First-principles data

Formula & System & Theory & Remark & Segregation energy from the film's middle (negative if favorable) [eV per Gd] \\
\hline
free-standing HfO$_2$ slab (parent phase: monoclinic P21/c, orientation: ($\bar{1}$11), cation layers: 6) & 2 H$_2$O adsorbed per face, 2 Gd for Hf and 1 O vacancy per 44 Å² cell, dopants in the outermost cation layer & LDA on r2SCAN+rVV10 geometries & the same calculation in r2SCAN+rVV10 missed its lab check & -0.946 \\